First-principles data

- tetragonal CuPdLa$_{2}$ (space group P4/mmm): r2SCAN+SOC ΔH$_{f}$ -0.44 eV/atom
- HfGaAl (space group Imma): r2SCAN+SOC ΔH$_{f}$ -0.49 eV/atom
- hexagonal Cu$_{2}$Ba (space group P6/mmm): RPA@r2SCAN ΔH$_{f}$ -0.05 eV/atom
- Sc2ZnSnN4 (space group Pm): RPA@r2SCAN (remark: doubtful: it includes the strain energy of another functional's geometry) ΔH$_{f}$ -0.88 eV/atom
- monoclinic NiCu$_{2}$SiSe$_{2}$Te$_{2}$ (space group C2): DFT-PBEsol ΔH$_{f}$ -0.13 eV/atom
- TaWS2Te2 (space group P3m1): r2SCAN+rVV10 ΔH$_{f}$ -0.61 eV/atom
- orthorhombic Au$_{2}$Cr (space group Fmmm): DFT-HSE06 ΔH$_{f}$ -0.16 eV/atom
- Ba2MgAu (space group P3m1): rSCAN ΔH$_{f}$ -0.36 eV/atom
- Nb5Ir (space group Cmmm): DFT-PBEsol ΔH$_{f}$ -0.27 eV/atom
- tetragonal CdAg$_{2}$GeS$_{4}$ (space group I$\bar{4}$): PET-OMat-S (machine-learned potential) ΔH$_{f}$ -0.36 eV/atom
- LaZrN2 (space group R-3m): DFT-PBEsol ΔH$_{f}$ -1.70 eV/atom
- cubic TaZrK$_{2}$O$_{6}$ (space group Fm$\bar{3}$m): SCAN+rVV10 ΔH$_{f}$ -2.90 eV/atom
- Cd2Zn2SSeTe2 (space group #42): r2SCAN+D3(BJ) (remark: doubtful: it includes the strain energy of another functional's geometry) ΔH$_{f}$ -0.64 eV/atom
- trigonal Zn$_{2}$Cu$_{3}$Sb (space group P$\bar{3}$m1): DFT (LDA) ΔH$_{f}$ 0.09 eV/atom
- rhombohedral AlMgBa$_{2}$BO$_{6}$ (space group R3m): DFT-PBEsol ΔH$_{f}$ -2.74 eV/atom
- cubic PdNb$_{3}$ (space group Pm$\bar{3}$n): DFT (LDA) ΔH$_{f}$ -0.18 eV/atom